- clean bixbyite In2O3(111) surface, surface In atom (bonded to 5 O, and to F of the adsorbate; 1.2 Å below the adsorbate-free surface's top heavy atom; one of 4 alike) beside reacted MoF6 (split into F5MoO (with O from the slab, on In) and F (on In)), coverage 0.56 per nm²: r2SCAN ΔSCF on r2SCAN+rVV10 geometries (remark: its lab check passed, but had no case like this; its calibration, in a metal, may not carry over; other products may be lower) core-level In 3d5/2 binding energy (from the vacuum level of the adsorbate-free surface, calibrated to one measured line) 449.57 eV
- bare InP(110) surface, surface In atom (bonded to 3 P, and to Cl of the adsorbate; 0.5 Å below the adsorbate-free surface's top heavy atom) beside intact adsorbed SiMe3Cl, coverage 0.68 per nm²: PBEsol ΔSCF on r2SCAN+rVV10 geometries (remark: its lab check passed, but had no case like this; its calibration, in a metal, may not carry over) core-level In 3d5/2 binding energy (from the vacuum level of the adsorbate-free surface, calibrated to one measured line) 449.33 eV
- hydroxylated (111) surface of bixbyite-type Y2O3 with a bridging OH coverage of 3.1 nm⁻², In atom (in C2H6In; bonded to 2 C, and to 2 O of the surface) of the adsorbed product of the step O-H* + InMe3 → O-InMe2* + CH4, coverage 0.52 per nm²: PBEsol ΔSCF on r2SCAN+rVV10 geometries (remark: its lab check passed, but had no case like this; its calibration, in a metal, may not carry over; the product may have lower forms) core-level In 3d5/2 binding energy (from the vacuum level of the adsorbate-free surface, calibrated to one measured line) 448.38 eV
- amorphous InGaZnO4 with 6.9 OH groups/nm², surface In atom (bonded to 5 O; 3.8 Å below the adsorbate-free surface's top heavy atom) beside the adsorbed product of the step O-H* + O-AlMeCl* → (O)2AlCl* + CH4 (earlier: AlMe2Cl monomer binds at O-H and loses Me as CH4), coverage 0.86 per nm²: r2SCAN ΔSCF on r2SCAN+rVV10 geometries (remark: its lab check passed, but had no case like this; one small patch, and a learned potential made the glass; the surface is metastable, as it has a lower form; its calibration, in a metal, may not carry over; the product may have lower forms) core-level In 3d5/2 binding energy (from the vacuum level of the adsorbate-free surface, calibrated to one measured line) 449.20 eV
- low-cristobalite SiO2 (101) facet terminated by single silanols at 4.9/nm², In atom (bonded to 3 I, and to O of the surface) of intact adsorbed InI3, coverage 0.61 per nm²: r2SCAN ΔSCF on r2SCAN+rVV10 geometries (remark: its lab check passed, but had no case like this; its calibration, in a metal, may not carry over) core-level In 3d5/2 binding energy (from the vacuum level of the adsorbate-free surface, calibrated to one measured line) 451.37 eV